Calculations on Pca2₁ HfO₂ ((101) film, equibiaxial strain +2%, single domain, long axis labelled 1, polarization axis labelled 3 with its sense taken from the fluorite parent) with LDA (remark: not checked against measurements) yield a stiffness matrix element C11 of 378 GPa, a stiffness matrix element C22 of 417 GPa, a stiffness matrix element C33 of 395 GPa, a stiffness matrix element C23 of 129 GPa, a stiffness matrix element C13 of 112 GPa and a stiffness matrix element C12 of 136 GPa.
Calculations on bilayer ZrSe₂ (antiparallel, AbC AcB stacking) (stacking listed bottom to top, anions in uppercase, under an out-of-plane electric field D/ε0, positive pointing up, fixed atomic positions) with HSE06 on r2SCAN+rVV10 geometries (remark: not checked against measurements) yield a computed electronic band gap with a field of -2 V/nm applied of 0.908 eV, a computed electronic band gap with a field of 0 V/nm applied of 1.126 eV and a computed electronic band gap with a field of 2 V/nm applied of 1.003 eV.
With LC-ωPBE-D3(BJ)/SMD//B3LYP-D4, we obtain for the aqueous reaction H3PO4 + [B(OH)3(OSiH3)]⁻ → [P(O)(OH)2(OB(OH)3)]⁻ + SiH3(OH) (solutes in molecular (undissociated) form, 1 M in pure water, implicit solvation only) (remark: checked against only a few measurements) a Gibbs free energy of reaction at 25 °C of -43.8 kJ/mol.
With RPBE//rev-vdW-DF2, we obtain for RuO(tmm) adsorbed on Ru(0001) (tmm: trimethylenemethane) (remark: the same calculation in rev-vdW-DF2 missed its lab check) a ΔE_f [Ru(s), CH₄(g), H₂O(g), H₂(g) reference] of 5.33 eV.
With ωB97X-D3(BJ), we obtain for gaseous AlH2(OEt)⁻ (doublet, anion of: ethoxodihydridoaluminium) a ZPE of 2.225 eV.
With r2SCAN, we obtain for Cl on As's site in zinc-blende InAs (F-43m) (charge +2) a Cl displacement from the ideal lattice site of 0.00 Å.
Calculations on solid Er(C11H20NO2)3 (C11H20NO2 has SMILES COCCN=C(C)C=C([O-])C(C)(C)C) (crystalline molecular solid, P1̄ symmetry, primitive-cell Z = 2) with rev-vdW-DF2 yield a mass per unit volume of 1.415 g/cm^3.
With r2SCAN+rVV10, we obtain for a C atom (in C12H29HfO4; bonded to H, O and 2 C; C-O 1.43 Å, C-C 1.52 Å; one of 3 alike) of reacted Hf(OiPr)4 (turned into C12H29HfO4 (with H from the slab, on O)) on α-cristobalite SiO₂(101) surface with 4.9 single silanol groups per nm² (θ = 0.61 nm⁻²) (remark: other products may be lower) a d_C-H of 1.10 Å and a Δz above the uppermost heavy atom of the adsorbate-free surface of 1.9 Å.
Calculations on S at the Rh(111)/N-terminated wurtzite AlN(0001̄) coincidence interface (Rh replaced by a solute atom 2.5 Å from the interface, coverage one solute per 0.75 nm², 4 and 3 surface cells matched, relative rotation 30°, AlN strained -0.1% and -0.1%) with r2SCAN (remark: not checked against measurements; an idealized interface, with no sites tried inside the AlN) yield a solute segregation energy, referenced to a substitutional site in bulk Rh (negative values favour segregation) of -0.42 eV.
Calculations on the reaction cyclo[CCCH2CH2CCHCH2CH2]* → cyclo[CCCH2CH2CHCCH2CH]* + H* on Ir(211) with harmonic transition-state theory on rev-vdW-DF2 (remark: this method missed its lab check on barriers) yield a log₁₀ of the forward rate constant k_f (s⁻¹) at 200 °C of 6.5, a log₁₀ of the forward rate constant k_f (s⁻¹) at 300 °C of 7.6, a log₁₀ of the forward rate constant k_f (s⁻¹) at 400 °C of 8.5 and a common logarithm of the rate constant of the back reaction in s⁻¹ per site, at 300 °C and unit coverages of 4.2.
With HSE06, we obtain for a Ga dopant on a Sn site in rutile SnO₂ (net charge -1 e) an on-site IFC of Ga (softest axis) of 10.9 eV/Å², an on-site force constant of Ga along the intermediate principal axis of 11.0 eV/Å² and a maximum principal value of the onsite force-constant tensor Φ_ii of the gallium atom of 18.3 eV/Å².
With r2SCAN, we obtain for a Zn atom (bonded to 4 O; 2.60 Å from the defect) at interstitial H (charge -1; as a hydroxyl; nearest metals Zn at 2.5 Å, Zn at 2.5 Å, Zn at 2.6 Å, Zn at 2.8 Å and Zn at 3.0 Å) in In-Ga-Zn oxide (amorphous, 1:3:6 metal atomic ratio) (remark: such values missed their lab check; a learned potential made the glass; it may ionize in a larger cell; metals trap two of the electrons, and in HSE06 such forms are almost never as stable as charge +1) a ⁶⁷Zn NMR quadrupolar coupling parameter C_Q of 31.7 MHz and an EFG asymmetry parameter η of 0.37.
Calculations on 3-atom Ru nanocluster on ML h-BN (lowest-energy 3D or upright configuration) with r2SCAN+rVV10 yield a shortest Ru-Ru distance in the cluster of 2.33 Å, a shortest distance to a surface N atom of 2.26 Å, a total Bader charge of the cluster of 0.22 e, a net Hirshfeld spin moment of the cluster of 6.0 μ_B and an adhesion energy of the cluster to the support, without cluster relaxation energy (positive = attractive) of 1.36 eV.
With harmonic transition-state theory on optB88-vdW//rev-vdW-DF2, we obtain for the reaction TiF4* + SiH3* → TiF3* + SiH3F* on Si-terminated C49-TiSi2(021) (axes a < c < b) (remark: the same calculation in rev-vdW-DF2 missed its lab check on barriers; the surface itself rearranges; only an estimate, as no saddle converged; further bonds break past the saddle) a common logarithm of the rate constant of the back reaction in s⁻¹ per site, at 300 °C and unit coverages of 6.8.
Calculations on gaseous Sn(NH2)2 with PBE0-D3(BJ) yield a r(Sn-N) between the central atom and the ligand of 2.021 Å, a partial charge on the central Sn from IAO population analysis of 0.75 e and a QTAIM charge on the central Sn of 1.15 e.
With r2SCAN+rVV10, we obtain for a surface Ru atom (bonded to 6 Al and 4 Ru, and to Si and I of the adsorbate; 0.3 Å above the adsorbate-free surface's top heavy atom) beside reacted SiI4 (split into ISi (on Ru) and 3 × I (on Ru)) on bare RuAl(110) (coverage 1.00 per nm²) (remark: other products may be lower) a min. Ru-Al bond distance of 2.60 Å, a length of the longest ruthenium–aluminum bond of 2.79 Å, a shortest Ru–Ru bond of 2.98 Å, a max. Ru-Ru bond distance of 3.15 Å, a surface–adsorbate Ru–Si bond length of 2.30 Å and a surface–adsorbate Ru–I bond length of 2.72 Å.
Calculations on Si in an interstitial position in zinc-blende InP (chemical potentials referenced to the elemental phases) with rev-vdW-DF2 with HSE06 band edges (remark: a lower state may be missing; not checked against measurements) yield a defect formation energy E^f for a mid-gap Fermi level of 2.63 eV and a ground-state defect charge for E_F − E_V = E_g/2 of 2 e.
With r2SCAN, we obtain for a Zn atom (bonded to 4 O; 3.72 Å from the defect) (the lower in shift of 2 such) at an O vacancy holding two H (charge +2; as one H on metal and a hydroxyl; the missing O was bonded to 2 Ga and 1 Zn; nearest metals Ga at 1.4 Å, Zn at 1.9 Å, Ga at 2.3 Å, Zn at 3.6 Å and Zn at 3.6 Å) in amorphous Ga-Zn mixed oxide with a molar Ga-to-Zn ratio of 1:5 (remark: not checked against measurements; a learned potential made the glass; includes a lasting rearrangement of the glass; without the cell's charged background, about 0.2 eV higher per unit of positive charge; with the core hole its sign may differ) an initial-state zinc 1s core-electron binding energy minus its mean value in the film without defects of -0.59 eV and an initial-state Zn 1s core-level shift (CLS) from the same atom's binding energy in the pristine structure of -0.44 eV.
Calculations on Cu3Au-type HfRh₃ with r2SCAN (remark: not checked against measurements) yield an A_FS (sum of spin-up and spin-down) of 41.2 Å⁻², an average carrier speed at the Fermi level of 5.73 ×10⁵ m/s and a density of states at the Fermi level of 0.788 states/(eV atom).
With scalar-relativistic ωB97M-V, we obtain for the As–Sb pair (neutral atoms, isolated) (lowest potential curve found, separated-atom asymptote set to zero) (remark: not checked against measurements) an interaction potential at an internuclear distance of 2.2 Å of -2.898 eV.
With r2SCAN+rVV10, we obtain for Gd-substituted polar orthorhombic Hf₀.₅Zr₀.₅O₂ with Gd on 18.8% of cation sites and 4.69% of the O sites vacant to compensate it (fully relaxed, one Hf₁₃Zr₁₃Gd₆O₆₁ special quasirandom structure (SQS), single-domain, x_1 along the long axis and x_3 along P, with P referenced to fluorite) (remark: not checked against measurements; the polar phase is strongly distorted; a more distorted form of the stress-free polar phase is lower) a stiffness matrix element C44 of 58 GPa, a stiffness matrix element C55 of 66 GPa and a stiffness matrix element C66 of 79 GPa.
Calculations on a P dopant on a Si site in zircon-type HfSiO₄ (most favourable atomic arrangement for each defect charge) with HSE06 (remark: not checked against measurements) yield a formation energy relative to the unstrained crystal at -1.5% hydrostatic volume strain, charge -1, Fermi energy at the valence band edge of 102 meV, a formation energy relative to the unstrained crystal at +1.5% hydrostatic volume strain, charge -1, Fermi energy at the valence band edge of -114 meV, a formation enthalpy change of the defect in charge state -1 with -2% equibiaxial strain in the (001) plane, Fermi energy at the valence-band edge of 24 meV, a formation enthalpy change of the defect in charge state -1 with +2% equibiaxial strain in the (001) plane, Fermi energy at the valence-band edge of -78 meV, a strain-induced shift in formation energy for the lowest-energy defect orientation, uniaxial stress along [100], -1% strain, q = -1, E_F = E_VBM of 0 meV and a strain-induced shift in formation energy for the lowest-energy defect orientation, uniaxial stress along [100], +1% strain, q = -1, E_F = E_VBM of -15 meV.
Calculations on S_Cu at the 60° 1/2⟨110⟩ dislocation in Cu (Fm3̄m, #225) (Burgers vector b = 1/2⟨110⟩, ξ = ⟨110⟩, glide on (111), linear defect density of 1 per 7.6 Å) with RPBE on PBEsol geometries (remark: the same calculation in r2SCAN missed its lab check) yield an E_b to the dislocation, positive if attractive of 0.21 eV.
With PBEsol, we obtain for MgO (rock salt) ((111) layer biaxially strained by -1%, R3̄m space group, pseudocubic axes a, b, c sorted from shortest to longest) (remark: not checked against measurements) a unit-cell dimension a of 4.188 Å, a unit-cell dimension b of 4.188 Å, a unit-cell edge length c of 4.188 Å, a V/Z of 18.36 Å^3 and a largest cell-angle deviation Δθ_max from 90° of 0.5 degrees.
Calculations on the gas-phase dissociative electron attachment e⁻ + SeMe(iPr) → Se(iPr)⁻ + CH3 with r2SCAN-D4//ωB97X-D3(BJ) (remark: not checked against measurements) yield a thermochemical threshold E_th(0 K) of 0.64 eV.
With r2SCAN, we obtain for an O atom (bonded to 1 In and 3 Zn; 3.06 Å from the defect) at an O vacancy holding one H (charge +1; as H on metal; the missing O was bonded to 2 In and 2 Zn; nearest metals Zn at 1.8 Å, Zn at 2.3 Å, In at 2.5 Å, In at 2.6 Å and Zn at 2.8 Å) in amorphous In-Zn oxide (In:Zn = 1:3) (remark: such values missed their lab check; a learned potential made the glass; the sign means little, as η is near 1) a ¹⁷O QCC (C_Q) of 2.16 MHz and an EFG asymmetry parameter η of 0.93.
With r2SCAN on r2SCAN+rVV10 geometries, we obtain for the reaction C=C + HF → C(F)-CH of one molecule with one C=C bond in hydrogenated amorphous carbon (a-C:H) with 36% H (modelled as C96H54) (lowest found in a search over such bonds) (remark: barely checked against measurements; the glass is a bond-switching model; probably about 0.2 eV too low, to judge by coupled cluster on molecules) an E_TS (vs. free gas + empty glass) of 0.68 eV.
With r2SCAN+rVV10, we obtain for wurtzite AlN with La on 16.7% of the cation sites ((0001) film at +3% biaxial strain, one quasi-random Al40La8N48 cell, uniform polarization reversal through the layered hexagonal structure) a V/N_cation at the transition state of 23.10 Å^3, a saddle-point c/a ratio of 1.428 and a computed electronic band gap (at the transition state) of 2.49 eV.
With PBE0-D3(BJ)/SMD//B3LYP-D4, we obtain for Si–O bond cleavage by HF in the low-k organosilicate cluster model Si(CH₃)₂(OH)-OSi(OH)₃ in aqueous solution (associative attack at 1 molar etchant, with 3 more water molecules included explicitly) (remark: this method missed its lab check) a Gibbs free energy barrier at 25 °C (largest rise from the reactants or any preceding minimum) of 84.6 kJ/mol and a log10 of the pseudo-first-order Eyring rate constant per bond in s⁻¹ at 25 °C and 1 mol/L etchant of -2.0.
Calculations on a Zn atom (with a share of the trapped electrons; neighbours O at 1.95, 2.05 and 2.42 Å; nearest metal In at 2.73 Å; 3.73 Å from the defect) at interstitial H (charge -1; as a hydroxyl; nearest metals Ga at 2.3 Å, Ga at 2.8 Å, In at 2.9 Å, Zn at 2.9 Å and In at 3.3 Å) in amorphous In-Ga-Zn oxide (In:Ga:Zn = 2:2:1) with r2SCAN ΔSCF (remark: not checked against measurements; a learned potential made the glass; metals trap two of the electrons, and in HSE06 such forms are almost never as stable as charge +1; includes a lasting rearrangement of the glass; without the cell's charged background, about 0.2 eV higher per unit of positive charge) yield a Zn 2p chemical shift in binding energy, referenced to the average of all Zn sites in the defect-free film of -0.26 eV.
With PBE0-D3(BJ), we obtain for the gas-phase reaction Hf(OMe)3(OEt) → Hf(OMe)3 + OEt (remark: not checked against measurements) a bond strength as the dissociation enthalpy at T = 298 K of 462.6 kJ/mol and a reaction entropy ΔS_r (298 K, 1 bar) of 208 J/(mol K).
Calculations on ClF₃ adsorbed on OH-terminated 4H-SiC(0001), with one OH on each top Si atom (not dissociated, surface concentration 1.02E14 cm-2) with rev-vdW-DF2//r2SCAN+rVV10 (remark: not checked against measurements; an idealized termination) yield an electronic adsorption energy ΔE_ads, exothermic negative of -0.48 eV.